Simulation summary

Calculations on TaTiFe4 [F-43m] with SevenNet-0 (machine-learned potential) yield a volume of 13 Å³ per atom.
With DFT-PBEsol, we obtain for B3P2Sb [P3m1, no. 156] (-1% biaxial strain in the (0001) plane) (remark: without LO-TO splitting) a highest zone-center phonon of 803 cm⁻¹.